Q: What does r2SCAN + SOC give for hole-type charge carriers in rhombohedral BaHf(BO₃)₂ (R3̄c)?
A: The Seebeck coefficient at 600 K (doping 1e+18 per cm³) is 743 μV/K, the Seebeck coefficient at 600 K (doping 1e+19 per cm³) is 545 μV/K, the Seebeck coefficient at 600 K (doping 1e+20 per cm³) is 347 μV/K and the Seebeck coefficient at 600 K (doping 1e+21 per cm³) is 157 μV/K.

Task: estimate the r2SCAN + SOC result for mobile electrons in tetragonal Ba₄SnF₁₀ (I4/m).
Answer: Seebeck coefficient at 600 K (doping 1e+18 per cm³) -709 μV/K, Seebeck coefficient at 600 K (doping 1e+19 per cm³) -511 μV/K, Seebeck coefficient at 600 K (doping 1e+20 per cm³) -314 μV/K and Seebeck coefficient at 600 K (doping 1e+21 per cm³) -124 μV/K

Task: estimate the r2SCAN + SOC result for mobile electrons in rhombohedral La₃Mg₂Sb₃O₁₄ (R3̄m).
Answer: Seebeck coefficient at 600 K (doping 1e+18 per cm³) -475 μV/K, Seebeck coefficient at 600 K (doping 1e+19 per cm³) -281 μV/K and Seebeck coefficient at 600 K (doping 1e+20 per cm³) -112 μV/K

Task: estimate the r2SCAN + SOC result for mobile electrons in cubic Mg₆Bi₂PN (Fm3̄m) (remark: The undoped crystal's own electrons and holes change the coefficient by 10 μV/K or more up to 10¹⁸ per cm³ at 900 K, and the second set's often at heavier doping and lower temperature too. Those values hang on the gap, and on giving electrons and holes the same relaxation time. r2SCAN usually makes a gap too narrow. HSE06 gives these bands a gap of 0.61 eV).
Answer: Seebeck coefficient at 600 K (doping 1e+18 per cm³) -492 μV/K, Seebeck coefficient at 600 K (doping 1e+19 per cm³) -310 μV/K and Seebeck coefficient at 600 K (doping 1e+20 per cm³) -147 μV/K

Task: estimate the HSE06 + SOC result for electrons in Ag2HfF6 (P-62m).
Answer: Seebeck coefficient at 600 K (doping 1e+18 per cm³) -507 μV/K, Seebeck coefficient at 600 K (doping 1e+19 per cm³) -311 μV/K and Seebeck coefficient at 600 K (doping 1e+20 per cm³) -134 μV/K

Q: What does r2SCAN + SOC give for hole-type charge carriers in tetragonal ZnIn₂SnSb₄ (I4̄2m) (remark: The undoped crystal's own electrons and holes change the coefficient by 10 μV/K or more up to 10¹⁹ per cm³ at 300 K, up to 10¹⁹ at 600 K and up to 10²⁰ at 900 K, and the second set's often at heavier doping and lower temperature too. Those values, of which some even have their sign reversed, hang on the gap, and on giving electrons and holes the same relaxation time. r2SCAN usually makes a gap too narrow. HSE06 gives these bands a gap of 0.22 eV)?
A: The Seebeck coefficient at 600 K (doping 1e+18 per cm³) is -75 μV/K, the Seebeck coefficient at 600 K (doping 1e+19 per cm³) is 121 μV/K and the Seebeck coefficient at 600 K (doping 1e+20 per cm³) is 128 μV/K.

Q: What does HSE06 + SOC give for electrons in InAs3O9 (Cc)?
A: The Seebeck coefficient at 600 K (doping 1e+18 per cm³) is -485 μV/K, the Seebeck coefficient at 600 K (doping 1e+19 per cm³) is -290 μV/K and the Seebeck coefficient at 600 K (doping 1e+20 per cm³) is -118 μV/K.

Task: estimate the r2SCAN + SOC result for electrons in ZrCoP (Pnma) (remark: The undoped crystal's own electrons and holes change the coefficient by 10 μV/K or more up to 10²⁰ per cm³ at 300 K, up to 10²¹ at 600 K and up to 10²¹ at 900 K, and the second set's often at heavier doping and lower temperature too. Those values hang on the overlap, and on giving electrons and holes the same relaxation time. r2SCAN can close a real gap. HSE06 gives these bands no gap).
Answer: Seebeck coefficient at 600 K (doping 1e+18 per cm³) -24 μV/K, Seebeck coefficient at 600 K (doping 1e+19 per cm³) -25 μV/K, Seebeck coefficient at 600 K (doping 1e+20 per cm³) -30 μV/K and Seebeck coefficient at 600 K (doping 1e+21 per cm³) -56 μV/K

Task: estimate the r2SCAN + SOC result for mobile electrons in monoclinic K₃MoO₃(PO₄) (C2/m) (remark: The electrons are so heavy that they may hop rather than move in bands, which the calculation assumes).
Answer: Seebeck coefficient at 600 K (doping 1e+18 per cm³) -756 μV/K, Seebeck coefficient at 600 K (doping 1e+19 per cm³) -557 μV/K, Seebeck coefficient at 600 K (doping 1e+20 per cm³) -358 μV/K and Seebeck coefficient at 600 K (doping 1e+21 per cm³) -157 μV/K

Task: estimate the r2SCAN + SOC result for hole-type charge carriers in rhombohedral Y₆UO₁₂ (R3̄) (remark: The holes are so heavy that they may hop rather than move in bands, which the calculation assumes).
Answer: Seebeck coefficient at 600 K (doping 1e+18 per cm³) 818 μV/K, Seebeck coefficient at 600 K (doping 1e+19 per cm³) 620 μV/K, Seebeck coefficient at 600 K (doping 1e+20 per cm³) 421 μV/K and Seebeck coefficient at 600 K (doping 1e+21 per cm³) 223 μV/K

Task: estimate the r2SCAN + SOC result for electrons in Tl2CdSnTe4 (I-42m) (remark: The undoped crystal's own electrons and holes change the coefficient by 10 μV/K or more up to 10¹⁸ per cm³ at 600 K and up to 10¹⁹ at 900 K, and the second set's often at heavier doping and lower temperature too. Those values hang on the gap, and on giving electrons and holes the same relaxation time. r2SCAN usually makes a gap too narrow. HSE06 gives these bands a gap of 0.68 eV).
Answer: Seebeck coefficient at 600 K (doping 1e+18 per cm³) -479 μV/K, Seebeck coefficient at 600 K (doping 1e+19 per cm³) -355 μV/K, Seebeck coefficient at 600 K (doping 1e+20 per cm³) -183 μV/K and Seebeck coefficient at 600 K (doping 1e+21 per cm³) -64 μV/K

Task: estimate the HSE06 + SOC result for hole-type charge carriers in orthorhombic Al₂TiO₅ (Cmc2₁).
Answer: Seebeck coefficient at 600 K (doping 1e+18 per cm³) 824 μV/K, Seebeck coefficient at 600 K (doping 1e+19 per cm³) 626 μV/K, Seebeck coefficient at 600 K (doping 1e+20 per cm³) 428 μV/K and Seebeck coefficient at 600 K (doping 1e+21 per cm³) 236 μV/K

Task: estimate the r2SCAN + SOC result for mobile electrons in monoclinic Tl₂PbZrS₄ (C2/c) (remark: The undoped crystal's own electrons and holes change the coefficient by 10 μV/K or more up to 10¹⁸ per cm³ at 900 K, and the second set's often at heavier doping and lower temperature too. Those values hang on the gap, and on giving electrons and holes the same relaxation time. r2SCAN usually makes a gap too narrow. HSE06 gives these bands a gap of 1.19 eV).
Answer: Seebeck coefficient at 600 K (doping 1e+18 per cm³) -461 μV/K, Seebeck coefficient at 600 K (doping 1e+19 per cm³) -267 μV/K, Seebeck coefficient at 600 K (doping 1e+20 per cm³) -109 μV/K and Seebeck coefficient at 600 K (doping 1e+21 per cm³) -38 μV/K

Q: What does r2SCAN + SOC give for mobile electrons in monoclinic Ba₂SrB₂S₆ (C2/m)?
A: The Seebeck coefficient at 600 K (doping 1e+18 per cm³) is -610 μV/K, the Seebeck coefficient at 600 K (doping 1e+19 per cm³) is -414 μV/K, the Seebeck coefficient at 600 K (doping 1e+20 per cm³) is -233 μV/K and the Seebeck coefficient at 600 K (doping 1e+21 per cm³) is -105 μV/K.

Task: estimate the HSE06 + SOC result for holes in Hg(OH)F (P212121).
Answer: Seebeck coefficient at 600 K (doping 1e+18 per cm³) 744 μV/K, Seebeck coefficient at 600 K (doping 1e+19 per cm³) 546 μV/K, Seebeck coefficient at 600 K (doping 1e+20 per cm³) 351 μV/K and Seebeck coefficient at 600 K (doping 1e+21 per cm³) 169 μV/K

Q: What does HSE06 + SOC give for holes in MgZn3W4O16 (P2)?
A: The Seebeck coefficient at 600 K (doping 1e+18 per cm³) is 782 μV/K, the Seebeck coefficient at 600 K (doping 1e+19 per cm³) is 583 μV/K, the Seebeck coefficient at 600 K (doping 1e+20 per cm³) is 386 μV/K and the Seebeck coefficient at 600 K (doping 1e+21 per cm³) is 195 μV/K.

Q: What does r2SCAN + SOC give for hole-type charge carriers in trigonal K₂Pt(CN)₆ (P3̄1m) (remark: The holes are so heavy that they may hop rather than move in bands, which the calculation assumes)?
A: The Seebeck coefficient at 600 K (doping 1e+18 per cm³) is 758 μV/K, the Seebeck coefficient at 600 K (doping 1e+19 per cm³) is 560 μV/K, the Seebeck coefficient at 600 K (doping 1e+20 per cm³) is 360 μV/K and the Seebeck coefficient at 600 K (doping 1e+21 per cm³) is 152 μV/K.

Task: estimate the r2SCAN + SOC result for hole-type charge carriers in hexagonal Y₂O₂S (P3̄m1).
Answer: Seebeck coefficient at 600 K (doping 1e+18 per cm³) 694 μV/K, Seebeck coefficient at 600 K (doping 1e+19 per cm³) 496 μV/K, Seebeck coefficient at 600 K (doping 1e+20 per cm³) 300 μV/K and Seebeck coefficient at 600 K (doping 1e+21 per cm³) 118 μV/K

Task: estimate the HSE06 + SOC result for electrons in Cu2ZnSiS4 (Pc).
Answer: Seebeck coefficient at 600 K (doping 1e+18 per cm³) -467 μV/K, Seebeck coefficient at 600 K (doping 1e+19 per cm³) -285 μV/K, Seebeck coefficient at 600 K (doping 1e+20 per cm³) -175 μV/K and Seebeck coefficient at 600 K (doping 1e+21 per cm³) -83 μV/K

Q: What does HSE06 + SOC give for mobile electrons in rhombohedral ordered Ba₀.₅Ca₀.₅Te (R3̄m)?
A: The Seebeck coefficient at 600 K (doping 1e+18 per cm³) is -573 μV/K, the Seebeck coefficient at 600 K (doping 1e+19 per cm³) is -376 μV/K, the Seebeck coefficient at 600 K (doping 1e+20 per cm³) is -188 μV/K and the Seebeck coefficient at 600 K (doping 1e+21 per cm³) is -57 μV/K.

Q: What does r2SCAN + SOC give for hole-type charge carriers in orthorhombic SiSe (Cmc2₁) (remark: The undoped crystal's own electrons and holes change the coefficient by 10 μV/K or more up to 10¹⁸ per cm³ at 600 K and up to 10¹⁹ at 900 K, and the second set's often at heavier doping and lower temperature too. Those values, of which some even have their sign reversed, hang on the gap, and on giving electrons and holes the same relaxation time. r2SCAN usually makes a gap too narrow. HSE06 gives these bands a gap of 1.01 eV)?
A: The Seebeck coefficient at 600 K (doping 1e+18 per cm³) is 540 μV/K, the Seebeck coefficient at 600 K (doping 1e+19 per cm³) is 424 μV/K, the Seebeck coefficient at 600 K (doping 1e+20 per cm³) is 228 μV/K and the Seebeck coefficient at 600 K (doping 1e+21 per cm³) is 63 μV/K.

Task: estimate the r2SCAN + SOC result for hole-type charge carriers in orthorhombic Ca₂BN₂Cl (Pnma).
Answer: Seebeck coefficient at 600 K (doping 1e+18 per cm³) 786 μV/K, Seebeck coefficient at 600 K (doping 1e+19 per cm³) 588 μV/K, Seebeck coefficient at 600 K (doping 1e+20 per cm³) 390 μV/K and Seebeck coefficient at 600 K (doping 1e+21 per cm³) 193 μV/K

Task: estimate the r2SCAN + SOC result for holes in Ba2YInO5 (Cmc21) (remark: The holes are so heavy that they may hop rather than move in bands, which the calculation assumes).
Answer: Seebeck coefficient at 600 K (doping 1e+18 per cm³) 816 μV/K, Seebeck coefficient at 600 K (doping 1e+19 per cm³) 618 μV/K, Seebeck coefficient at 600 K (doping 1e+20 per cm³) 421 μV/K and Seebeck coefficient at 600 K (doping 1e+21 per cm³) 232 μV/K

Task: estimate the r2SCAN + SOC result for electrons in Cd2BeO3 (Cmc21).
Answer: Seebeck coefficient at 600 K (doping 1e+18 per cm³) -413 μV/K, Seebeck coefficient at 600 K (doping 1e+19 per cm³) -222 μV/K and Seebeck coefficient at 600 K (doping 1e+20 per cm³) -77 μV/K